Computed values

crystal & functional & Sn-C distance to the leaving ligand in the reactant [Å] & total Wiberg-Mayer bond order to the leaving ligand & relaxed force constant of the bond that breaks [N/m] & Bader charge on the leaving ligand in the reactant [e] & electronic dissociation energy to unrelaxed fragments [kJ/mol] \\
\hline
the gas-phase reaction SnH3Ph → SnH3 + Ph & PBE0-D3(BJ) & 2.133 & 0.89 & 228 & -0.39 & 335 \\
gas-phase reaction Sn(iPr)(NMe2)3 → Sn(NMe2)3 + iPr & PBE0-D3(BJ) & 2.159 & 0.81 & 196 & -0.32 & 281 \\
the gas-phase reaction Sn(iBu)4 → Sn(iBu)3 + iBu & PBE0-D3(BJ) & 2.166 & 0.86 & 198 & -0.38 & 320 \\
the gas-phase reaction SnMe3Cl → SnMe2Cl + Me & PBE0-D3(BJ) & 2.135 & 0.87 & 219 & -0.35 & 327 \\
the gas-phase reaction SnMe3(CH2Ph) → SnMe3 + CH2Ph & PBE0-D3(BJ) & 2.177 & 0.80 & 189 & -0.42 & 296 \\
gas-phase reaction SnMe3(nBu) → SnMe3 + nBu & PBE0-D3(BJ) & 2.164 & 0.86 & 201 & -0.38 & 314 \\
gas-phase reaction SnMe2Cl2 → SnMeCl2 + Me & PBE0-D3(BJ) & 2.122 & 0.87 & 225 & -0.29 & 319 \\
gas-phase reaction SnH3(iPr) → SnH3 + iPr & PBE0-D3(BJ) & 2.163 & 0.88 & 198 & -0.32 & 289 \\